Q: What does DFT (r2SCAN) give for a regular Si-Si bond with 2 added F in the interfacial region of Si4O5N2 on Si(001) (depth in a-Si4O5N2 = 0.1 Å, relative to interface 2) (remark: one site in one model; a lower state of another sort isn't counted; not checked against measurements)?
A: The energy of the passivation reaction with respect to free F2 molecules, for a Fermi level at the center of the Si bandgap (negative values exothermic) is -7.25 eV and the passivation reaction energy (negative if exothermic) from 2 HF, releasing H2 (Fermi level at mid-gap of Si) is -1.61 eV.

Task: estimate the hybrid DFT (HSE06) result for an N dangling bond (back-bonded to two Si atoms) with added F near the Si3N4/Si(001) interface (depth in a-Si3N4 = 4.4 Å, relative to interface 1) (remark: one site in one model; the site was built around H, so may be tight; a lower structure may be missing; not checked against measurements).
Answer: energy of the passivation reaction with respect to free F2 molecules, for a Fermi level at the center of the Si bandgap (negative values exothermic) -0.82 eV and ΔE_pass (from HF, 1/2 H2 released, E_F at Si midgap, negative if exothermic) 2.09 eV